ordered W₀.₅Mo₀.₅SSe (Cm) (+1.2% [001] uniaxial strain) was studied in PBE+D3(BJ), where its lattice parameter a equals 12.53 angstrom, its b-axis lattice constant equals 3.209 angstrom, its lattice parameter c equals 11.27 angstrom, its theoretical density equals 7.450 g/cm3, its average nearest-neighbor distance equals 2.447 angstrom and its min. W–1NN distance equals 2.403 angstrom. ordered Ta₁.₅Nb₀.₅Se₈I (F222) was studied in PBEsol, where its lattice parameter a equals 12.76 angstrom, its b-axis lattice constant equals 13.30 angstrom, its lattice parameter c equals 13.38 angstrom, its theoretical density equals 6.296 g/cm3 and its average nearest-neighbor distance equals 2.524 angstrom. CuGaS2 (P3m1) (-1% biaxial strain in the (0001) plane) was studied in PBEsol, where its lattice parameter a equals 3.713 angstrom, its lattice parameter c equals 6.206 angstrom, its theoretical density equals 4.425 g/cm3, its longest center-to-vertex distance in the S coordination polyhedron equals 2.388 angstrom and its strain perpendicular to the (0001) plane equals 0.637 %. In the lab, unstrained CuGaS2 (gallite, I-42d) shows a density of 4.36 g/cm³. InGaNSb (R3m) (-1.6% [0001] uniaxial strain) was studied in PBEsol, where its lattice parameter a equals 3.895 angstrom, its lattice parameter c equals 19.45 angstrom, its theoretical density equals 6.242 g/cm3, its average nearest-neighbor distance equals 2.178 angstrom, its min. Sb–1NN distance equals 2.556 angstrom and its longest center-to-vertex distance in the Sb coordination polyhedron equals 2.827 angstrom.